At the HSE06 hybrid DFT level, the Cd–Mn complex (CdGa–MnGa) in wurtzite gallium nitride (P6_3mc) (charge +1, spin 1, about Cs symmetry, nucleus: Cd with 4 N at 2.15 to 2.28 Å, part of the defect, 3.24 Å from the atom with the most spin) (remark: the isotropic part lacks core polarization) shows a Fermi contact coupling constant of ¹¹¹Cd of -30.0 MHz and a b(¹¹¹Cd) [A∥ = a + 2b] of -1.28 MHz. According to ωB97M-V/SMD//B3LYP-D4 with 12 explicit outer waters and a learned potential's vibrations, the aqueous conversion of [Hf(C3H6NO3)(OH)3(H2O)] (octahedral, singlet, ligand bound by 1 alcohol O and 1 carboxyl O, protonated at amine N) to [Hf(C3H7NO3)(OH)4(H2O)] (octahedral, singlet, ligand bound by 1 carboxyl O, protonated at alcohol O and amine N) (balanced by liquid water; ligand, in any protonation state: L-serinate) (remark: not checked against measurements; unsure by about 10 kJ/mol) has a change in standard Gibbs free energy at 25 °C of 25.0 kJ/mol. According to vdW-DF2, SiHMe3 adsorbed on bare Pd(111) (coverage 0.95 per nm², intact) (remark: the same calculation in r2SCAN+rVV10 missed its lab check; at best metastable, as a reacted form is lower in r2SCAN+rVV10) has an E_ads (negative for stable adsorption) of -0.47 eV. According to optB86b-vdW on r2SCAN geometries, Na diffusion via vacancies in AlCTa2 (P6_3/mmc) (substitutional on the Al site, paired with V_Al) (remark: not checked against measurements; activation energies built on it missed their lab check) has a barrier to migration parallel to the (001) plane of 0.83 eV and a highest saddle-point energy for solute jumps, relative to the most stable solute–vacancy pair of 0.72 eV. At the r2SCAN ΔSCF on r2SCAN+rVV10 geometries level, a Co atom (bonded to H, 4 C and Co, and to Rh of the surface) of intact adsorbed dicobalt hexacarbonyl tert-butylacetylene on bare Rh(111) (coverage 1.01 per nm²) (remark: its lab check passed, but had no case like this; partly dissociated, with a bond stretched by over 18%; its calibration, in a metal, may not carry over; at best metastable, as a reacted form is lower; less sure for a transition metal in a compound) shows an E_B(Co 2p3/2) (E_F = 0, calibrated to one experimental line) of 778.81 eV. According to optB86b-vdW on r2SCAN geometries, Al replacing Ni (AlNi) in nickel disilicide (Fm-3m) (element-rich limits at μ_i = μ_i(pure element) or where a vacancy formation energy reaches zero, other compounds neglected) (remark: not checked against measurements) has a heat of solution of bulk aluminum at the Ni-rich limit of 2.65 eV and a heat of solution of bulk aluminum at the Si-rich limit of 1.67 eV. At the RPBE//rev-vdW-DF2 level, Cu(CH3C(O)CHC(CH2)O)(acac) adsorbed on Al/Cu-terminated η2-CuAl(001) (axes b < c < a) (acac: acetylacetonate) (remark: the same calculation in rev-vdW-DF2 missed its lab check) shows a formation energy taking Cu(s), CH4(g), H2O(g) and H2(g) as the reference states of 10.88 eV. According to HSE06 on r2SCAN geometries, a recoiling Se atom in WSe2 (2H polytype, bonded to 3 W, 150-atom cell at 0 K, at r2SCAN+rVV10's lattice, kicked along [0.8 -1 0.2 -0.14], 60° from pointing at a bonded neighbour, on a line that passes 1.5 Å from the Se atom 3.0 Å ahead, one trajectory after a recoil of 15.7 eV) (remark: not checked against measurements; may be off, as a trajectory didn't conserve energy well) has a trajectory maximum of E_pot − E_pot(perfect crystal) of 12.38 eV. According to r2SCAN meta-GGA, the O–O complex (O_{i}–O_{i}) in ferroelectric orthorhombic hafnium oxide (charge 0, at a 3-fold site of O, C1 symmetry, local vibrational mode: the 2nd highest of 2, mainly a stretch of O-O) has a normalised kinetic energy distribution (KED) weight in the mode for a neighbouring O atom 1.46 Å away from the defect's O of 0.55 and a fractional contribution to the mode's kinetic energy from the defect's other oxygen atom of 0.42. At the r2SCAN meta-GGA level, an O atom (bonded to 2 In and 1 Ga; to 1 In, 2 Ga and 1 Zn without the defect; 1.82 Å from the defect) at an O vacancy holding one H (charge -1; as H on metal; the missing O was bonded to 1 In, 2 Ga and 1 Zn; nearest metals Ga at 1.7 Å, Zn at 2.1 Å, In at 2.3 Å, Ga at 2.6 Å and Ga at 3.4 Å) in amorphous In-Ga-Zn oxide (In:Ga:Zn = 1:4:1) (remark: such values missed their lab check; a learned potential made the glass; metals trap two of the electrons, and in HSE06 such forms are almost never as stable as charge +1; includes a lasting rearrangement of the glass) shows a C_Q (e²qQ/h) of ¹⁷O of 3.68 MHz and an EFG asymmetry parameter η of 0.29. At the rev-vdW-DF2 level, CH2OH on Mo(321) with 3.6 preadsorbed N(CH3)2 per nm² (surface cell area 1.11 nm²) shows a net atoms-in-molecules (AIM) charge of the adsorbate of -0.46 e, an adsorption-induced work function change of -0.05 eV and a harmonic ν_max of the adsorbate of 3064 1/cm. According to r2SCAN+rVV10, FE PbZr0.5Ti0.5O3 (tetragonal, P4mm, (001) orientation) contacted on both sides by TiN(001) electrodes shorted together (17 cation planes thick, ending in (Zr,Ti)O2, ordered alloy, rock-salt TiN strained to fit the film, abrupt single-domain model) (remark: the same calculation in HSE06 missed its lab check; the electrode is strained by up to 5.5%; carriers spilled into the film in r2SCAN+rVV10, so barriers and fields reflect a pinned band edge, not the interface) has an n-type Schottky barrier with polarisation pointing away from the interface of 0.24 eV, an electron SBH at the interface on the head side of the polarization vector of -0.33 eV, a depth of the valence-band maximum below the electrode Fermi level (P away from the interface) of 2.56 eV and a hole Schottky barrier height with polarization pointing toward the interface of 3.13 eV. At the HSE06-D3(BJ)//r2SCAN+rVV10 level, the etch step (*Si)3CH + H(g) → (*Si)2CH2 + *Si• (H• breaking the C-Si back bond, from the C side) on (000-1)-oriented 4H-SiC in which every outermost carbon atom carries one hydrogen atom (0.98 nm² surface cell) (remark: not checked against measurements; on the hexagonally stacked one of this polytype's two terraces) shows an adsorption energy ΔE_ads of the unreacted species (more negative = more strongly bound) of -0.03 eV and an energy of the product state with respect to the non-interacting reactants of 0.44 eV. At the HSE06 hybrid DFT level, N on O's site with added H near the interface of amorphous SiO2 on amorphous InGaZnO4 (6.5 Å into the amorphous InGaZnO4 from interface 1) (remark: one site in one model; the passivant doesn't stay bonded at the defect; this method missed its lab check) shows an isotropic 14N hyperfine parameter at the most spin-polarized atom in charge state +5 of 57.5 MHz. According to LAK on r2SCAN geometries, bulk CdTe (F-43m) in which 6.25% of the tellurium sites are occupied by chlorine (impurity density 9.0×10²⁰ cm⁻³) (periodic dopant array, charge state q = 0, cell fixed to the undoped r2SCAN+rVV10 lattice, no SOC) (remark: not checked against measurements) has a VBM shift upon doping, with host-core alignment of -0.116 eV, a fraction of spectral weight preserved at the valence band edge of 90 %, a Cl character at the top of the valence band of 0.7 %, an E_C(doped) − E_C(undoped) with the host cores aligned of -0.281 eV, a spectral weight P_Km(k) of the conduction band edge state of 92 % and a Cl contribution to the conduction band minimum of 2.4 %. At the HSE06 ΔSCF level, an added As atom (bonded to 3 As at 2.46 to 2.48 Å; 8.1 Å into the In0.5Ga0.5As from the interface) at As on Ga's site with added H (charge +1; 8.8 Å into the In0.5Ga0.5As from the interface) in a stack of Al2O3/As-terminated In0.5Ga0.5As(001) (remark: atoms' shifts narrowly missed their lab check; one small model of the interface; the alloy is an ordered stand-in) shows a ΔBE(As 3d) vs. the interior average of defect-free In0.5Ga0.5As of 1.33 eV. At the HSE06 hybrid DFT level, the Ge–Mg complex (GeAl–MgAl) in wurtzite aluminum nitride (charge -1, spin 1/2, about C1 symmetry, nucleus: Al with 4 N at 1.83 to 1.91 Å, 3.21 Å from the atom with the most spin) (remark: this charge is never the stable one; rough, as it's sensitive to the k-mesh; the isotropic part lacks core polarization) shows a ²⁷Al isotropic hyperfine coupling constant of 12.7 MHz and an axial part b of the aluminum-27 hyperfine interaction (A∥ = A_iso + 2b) of 1.40 MHz. According to r2SCAN meta-GGA, an O atom (bonded to 2 Ga and 1 Zn; 3.05 Å from the defect) at an O vacancy holding one H (charge +1; as H on metal; the missing O was bonded to 2 Ga and 2 Zn; nearest metals Zn at 1.9 Å, Ga at 1.9 Å, Zn at 2.4 Å, Ga at 2.4 Å and Zn at 3.4 Å) in amorphous gallium-zinc oxide (2:1 Ga:Zn) (remark: not checked against measurements; a learned potential made the glass; without the cell's charged background, about 0.2 eV higher per unit of positive charge; with the core hole its sign may differ) has an initial-state contribution to the O 1s binding energy shift from the average over O atoms in the defect-free film of -0.15 eV and a defect-induced initial-state shift in the O 1s binding energy of the same atom of 0.29 eV. According to HSE06 on r2SCAN geometries, a Ga atom (bonded to 4 O; to 5 O without the defect; 3.74 Å from the defect) at an O vacancy holding one H (charge +1; as H on metal; the missing O was bonded to 3 Ga; nearest metals Ga at 1.8 Å, Ga at 2.3 Å, Ga at 3.1 Å, Zn at 3.1 Å and Ga at 3.5 Å) in amorphous gallium-zinc oxide (5:1 Ga:Zn) (remark: such values missed their lab check; a learned potential made the glass) has a ⁷¹Ga QCC (C_Q) of 23.5 MHz. At the r2SCAN meta-GGA level, (111) cleavage of strontium oxide (Fm-3m) (fracture surfaces ending in Sr and O layers respectively, originally 1.49 Å apart) (remark: on a k-mesh that may miss the band edges) shows a theoretical band gap at a rigid opening of 1.05 Å of 0.53 eV, a theoretical band gap at a rigid opening of 1.4 Å of 0.00 eV, a theoretical band gap at a rigid opening of 1.9 Å of 0.00 eV, a theoretical band gap at a rigid opening of 2.6 Å of 0.00 eV and a theoretical band gap at a rigid opening of 3.6 Å of 0.00 eV. According to r2SCAN meta-GGA, cleavage along a (10-10) plane doped with Si at Ta sites in tantalum nitride (P-6m2) (WC-type structure, 2.95 Si per nm² or 1 per 4 primitive cells of the plane, neutral cell, cut between atomic planes 1.70 Å apart, with N outermost on one side and Ta on the other, with Si on the relaxed surface after cleaving) (remark: r2SCAN probably overstates the clean faces' magnetism; the clean faces are a reconstruction, which may need heat to form) has a vacuum work function (of the face with Si, on the side cut with Ta outermost) of 3.9 eV. According to ωB97X-D3(BJ), the Al(C2H5)3 + PH3 → Al(C2H5)2(PH2) + C2H6 TS (protolysis, gas phase) (singlet-state reaction) has a breaking Al–C bond length of 2.10 angstrom, a MBO of the breaking Al–C bond of 0.67, a breaking H–P bond length of 1.74 angstrom, a MBO of the breaking H–P bond of 0.47, a length of the forming Al–P bond of 2.50 angstrom and a Mayer's bond order for the nascent aluminum-phosphorus bond of 0.53. At the r2SCAN meta-GGA level, an In atom (bonded to 5 O; 3.93 Å from the defect) at an O vacancy with one H 2.0 Å away (charge -1; as H on metal; the missing O was bonded to 1 In and 3 Zn; the metals nearest to the vacant site are In at 1.6 Å, Zn at 1.9 Å, Zn at 2.1 Å, Zn at 2.6 Å and Zn at 3.3 Å) in amorphous indium-zinc oxide (1:1 In:Zn) (remark: such values missed their lab check, which had only other elements; a learned potential made the glass; it may ionize in a larger cell; metals trap two of the electrons, and in HSE06 such forms are almost never as stable as charge +1; the sign means little, as η is near 1) shows a ¹¹⁵In nuclear quadrupole coupling constant (C_Q) of -170 MHz and an EFG asymmetry parameter η of 0.92. According to DFT (PBEsol), the band of the antisymmetric deformation of CH3 bonded to Si (6 modes per cell) at the reacting site after the step O-H* + SiMe3(NMe2) → O-SiMe3* + HNMe2 on hydroxylated (1-102) surface of α-Al2O3 at OH coverages of 4.1 nm⁻² (terminal) and 4.1 nm⁻² (bridging) (cell area 1.2 nm²) (remark: not checked against measurements; the product may have lower forms) has a per-cell infrared absorption intensity for light polarized normal to the surface of 7.4 km/mol.